DFT results

DFT-r2SCAN gives NiPdSn2 (P21/m) a net magnetic moment of 0.00 μB/atom.
DFT-r2SCAN gives Dy2BC (C2/m) (remark: 4f moments left out) a net magnetic moment of 0.00 μB/atom.